DFT results

| Crystal | Method | Remark | Result |
|---|---|---|---|
| amorphous Hf48Al30Zr22 oxide | r2SCAN with HSE06's shift | a learned potential made the glass | calculated optical gap E_opt from Tauc extrapolation 5.423 eV; refractive index at 633 nm 2.023 |
| amorphous Al77Hf23 oxide | r2SCAN | a learned potential made the glass | dielectric constant κ (static) 11.799 |